r²SCAN predicts that Y2Co15Cu2 [R-3m] has a mean Bader charge (Y) of 1.72 e, a mean Bader charge (Co) of -0.21 e and a mean Bader charge (Cu) of -0.14 e.
r2SCAN+rVV10 gives PdVTe4 [Cm] a magnetic moment of 0.00 μB per atom.
r²SCAN gives Au3Sn5Sb [P2/m] a formation energy of -0.10 eV per atom.
r²SCAN predicts that intermetallic Ir4Pt [No. 87] has a states at the Fermi level of 0.99 per eV per atom.
r²SCAN gives Sc6PTe3Se2 [No. 12] a formation energy of -1.59 eV per atom.
r²SCAN predicts that the silver tantalum fluoride Ag3TaF8 [No. 15] has an elastic constant (C46) of 4.5 GPa.
r²SCAN gives the magnesium zinc palladium fluoride MgZnPdF6 [No. 163] an energy above hull of 30 meV/atom, a cohesive energy of 3.98 eV/atom and a density of 4.77 g/cm³.
r²SCAN gives intermetallic HfAgAu2 [No. 59] a plasma frequency of 4.76 eV, a rms Fermi velocity of 6.08 ×10⁵ m/s, a resistivity times mean free path of 14.2 ×10⁻¹⁶ Ω m², a lowest plasma frequency of 4.17 eV, a highest plasma frequency of 5.59 eV and a resistivity times mean free path along best axis of 10.3 ×10⁻¹⁶ Ω m².
r2SCAN+U predicts that Fe3TeO8 [No. 3] has a field gradient Vzz (Te) of -4.11 ×10²¹ V/m² and a field gradient's asymmetry (Te) of 0.28.
r2SCAN+rVV10 shifted to the HSE06 gap predicts that C9H10ClCuNO3P [No. 2] has a refractive index at 589 nm (at 21° from b) of 1.62, a refractive index at 589 nm (at 7° from a) of 1.97 and a refractive index at 589 nm (at 26° from c) of 2.13.
r2SCAN+rVV10 predicts that ordered YTe0.25Se0.75 [No. 221] has a colour CIELAB (L*) of 76, a colour CIELAB (a*) of 7, a colour CIELAB (b*) of 50 and a colour CIELAB (C*) of 50.
r²SCAN predicts that intermetallic Fe2PdPt [No. 123] has an elastic constant (C11) of 260 GPa, an elastic constant (C12) of 181 GPa, an elastic constant (C13) of 153 GPa, an elastic constant (C33) of 295 GPa, an elastic constant (C44) of 99.7 GPa and an elastic constant (C66) of 130 GPa.
r²SCAN predicts that Sc3BiAsO [No. 11] has a mean Bader basin volume (Sc) of 12.3 Å³, a mean Bader basin volume (Bi) of 46.3 Å³, a mean Bader basin volume (As) of 36.0 Å³ and a mean Bader basin volume (O) of 12.9 Å³.
r²SCAN gives PuB12 [Fm-3m] an electrons per atom (filled shells, Pu 6d) of 2.4, a band centre from the valence band top (filled shells, Pu 6d) of -5.34 eV, an electrons per atom (filled shells, Pu 5f) of 5.2, a band centre from the valence band top (filled shells, Pu 5f) of -1.08 eV, an electrons per atom (filled shells, B 2p) of 2.3 and a band centre from the valence band top (filled shells, B 2p) of -4.82 eV.
r2SCAN+U+rVV10 predicts that TlMoOI4 [No. 5] has a mean Bader charge (Tl) of 0.60 e, a mean Bader charge (Mo) of 1.83 e, a mean Bader charge (O) of -0.95 e and a mean Bader charge (I) of -0.37 e.
r²SCAN gives Sc2Pt4InGe [Amm2] a permittivity at 633 nm (ε1) of 1.0 and a permittivity at 633 nm (ε2) of 18.
HSE gives the calcium bismuth nickel oxide CaBi2NiO6 [No. 14] a calculated least direct gap of 2.10 eV and a calculated band gap with spin-orbit coupling of 1.93 eV.
HSE gives needle-like SrHfSe3 a calculated least direct gap of 1.77 eV, a calculated band gap with spin-orbit coupling of 1.56 eV and a calculated least direct gap with spin-orbit coupling of 1.56 eV.
r²SCAN predicts that intermetallic Ta2NbRu [No. 123] has a bulk modulus of 232 GPa.
r2SCAN+rVV10 predicts that C10H6N2S2 [No. 15] has a gap slope with pressure of -158 meV/GPa, a calculated gap slope with log volume of 2.11 eV, a calculated least direct gap slope with log volume of 1.80 eV and a hydrostatic bulk modulus of 13.4 GPa.
r²SCAN predicts that intermetallic YbMgSn [No. 189] has a reflectance (450 nm) of 60 %, a reflectance (550 nm) of 59 %, a reflectance (633 nm) of 57 % and a reflectance (650 nm) of 56 %.
r²SCAN predicts that Zr6CN2 [P-31m] has a resistivity times mean free path along worst axis of 21.5 ×10⁻¹⁶ Ω m² and a spin polarisation of current of 36 %.
r²SCAN gives the potassium gold carbide KAuC2 [No. 123] a volume of 23.5 Å³ per atom.
r2SCAN+U+rVV10 predicts that the rubidium iron tin bromide Rb2FeSnBr6 [No. 71] has an electron mass (along a) of 1.0 m_e, an electron mass (along c) of 1.3 m_e and an electron mass (along b) of 1.4 m_e.